Calculated properties

At the optB88-vdW//r²SCAN+rVV10 level, the reaction Ru(tmm)(CO)3 → Ru(tmm)(CO)2* + CO (Ru(tmm)(CO)3 = tricarbonyl(trimethylenemethane)ruthenium) at a full inhibitor layer of methanesulfonic acid (bound by MeSO3H + OH* → CH3SO3* + H2O; 3.4 per nm²), less one molecule per cell, on amorphous SiO2 with 4.1 OH per nm² (1.45 nm² cell) (remark: not checked against measurements; a product has no bond to the surface, and might desorb; one patch of a glass that a learned potential made; the slab has a lower form) shows a final-state energy with products adsorbed, relative to reactants at infinite separation of 0.70 eV and a reaction energy from the separated reactants to the separated products of 1.06 eV.
At the r²SCAN+rVV10//rev-vdW-DF2 level, the reaction Ta((CH3)3CN)(NH3)* → Ta((CH3)3CN)* + NH3* on N-terminated ε-TaN(10-11) (remark: this method puts whole depositions too far uphill) shows a reaction energy relative to isolated adsorbed species, without coadsorbate interactions of -0.29 eV.
At the optB88-vdW//rev-vdW-DF2 level, hydrogen transfer from adsorbed SiH2F to the Si-terminated (10-11) surface of hexagonal MoSi2 to form adsorbed SiHF (remark: not checked against measurements; the surface itself rearranges; a pose with a barely broken bond is lower) shows a reaction energy relative to isolated adsorbed species, without coadsorbate interactions of -0.59 eV.
According to optB88-vdW//rev-vdW-DF2, the reaction CH3NH* → CH3N* + H* on Si-terminated ZrSi2(021) (axes c < a < b) (remark: not checked against measurements) has a reaction energy relative to isolated adsorbed species, without coadsorbate interactions of -0.15 eV.
At the HSE06-D3(BJ)//r²SCAN+rVV10 with a CCSD(T) cluster correction level, the etch step (*Si)GeF3 + F(g) → *Si• + GeF4(g) (F• breaking the last Ge-Si back bond, from the Ge side) on (111) surface of silicon with one H atop every top-layer Si atom (1.15 nm² cell) (remark: not checked against measurements) shows a reaction energy from the separated reactants to the separated products of -2.15 eV.
According to r²SCAN+rVV10, the reaction Ru(tmm)(CO)3 → C7H5O3Ru* + H* (by C-H scission; Ru(tmm)(CO)3 = tricarbonyl(trimethylenemethane)ruthenium) at a full inhibitor layer of aniline (bound by aniline → C6H6N* + ½ H2; 2.0 per nm²), less one molecule per cell, on bare Co(0001) (1.47 nm² cell) (remark: not checked against measurements; other bonds change too; the inhibitors move aside, over an unknown barrier) has a final-state energy with products adsorbed, relative to reactants at infinite separation of -3.02 eV.
At the optB88-vdW//r²SCAN+rVV10 level, the reaction O-H* + HfI4 → O-HfI3* + HI at a full inhibitor layer of bis(dimethylamino)dimethylsilane (bound by SiMe2(NMe2)2 + H* → SiC4H12N* + C2H7N; 1.7 per nm²) on amorphous HfO2 with 6.7×10¹⁴ OH/cm² (1.19 nm² cell) (remark: not checked against measurements; one patch of a glass that a learned potential made; other bonds change too) shows a final-state energy with products adsorbed, relative to reactants at infinite separation of -2.65 eV.
At the rev-vdW-DF2//r²SCAN+rVV10 level, the reaction N-[C3H7Cl2Si]* + MoO2Cl2 → N-MoOCl2(O[C3H7Cl2Si])* at a full inhibitor layer of trichloro(propyl)silane (bound by Si(nPr)Cl3 + H* → SiC3H7Cl2* + HCl; 2.6 per nm²), less one molecule per cell, on a-Si3N4 with an areal density of 4.3 per nm² for NH2 and 4.3 per nm² for NH (1.16 nm² cell) (remark: not checked against measurements; its edge-sharing tetrahedra may be unusually reactive; one patch of a glass that a learned potential made; the slab has a lower form) shows a final-state energy with products adsorbed, relative to reactants at infinite separation of -0.34 eV.